DFT results

DFT-PBEsol predicts that the (11-20) surface of AgCrS2 (R3m) (3.5 Å film) has a largest local spin magnetic moment μ_spin of 2.811 μB.
DFT (LDA) predicts that the (001) face of arsenopyrite-type RuSbS (5.7 Å film) (remark: doubtful: it includes the strain energy of another functional's geometry) has a surface energy σ of 1.25 J m⁻².
DFT-PBE predicts that the (001) face of LuN (lutetium nitride) (Fm-3m) (7.1 Å film) has an average nearest-neighbor distance ⟨dNN⟩ of 2.295 Å, a slab thickness d between the centres of the outermost atoms of 4.600 Å and a shortest interatomic distance of 2.290 Å.
PBE+D3 gives a neutral Si vacancy (site 2 of 2) in GeSi3O8 (C2/m) (36-atom cell, from the pure elements) (remark: doubtful: it includes the strain energy of another functional's geometry) a defect formation enthalpy ΔHf of 14.13 eV.
DFT-PBEsol gives a substitutional zinc impurity at the strontium site (Zn_Sr) in rock-salt strontium telluride (1 in 16) a ΔE_sub of 3.94 eV.
DFT-PBEsol predicts that a neutral bismuth vacancy defect (Vac_Bi) in Li3Bi (lithium bismuthide) (P6_3/mmc) (24-atom cell, Li-rich) has a defect formation enthalpy ΔHf of 0.74 eV.
HSE06@PBE gives the (010) face of SiO2 (silica) (Pna2_1) (14.1 Å film) a CBM depth below vacuum of 3.70 eV. Experimentally, SiO2 (amorphous) has an electron affinity of 0.9 eV (300 K, approximate).
PET-MAD-S 1.6 (machine-learned potential) gives the (100) face of ordered Ti0.5Zr0.5 (Pmmn) (7.6 Å film) a surface energy σ of 1.89 J m⁻².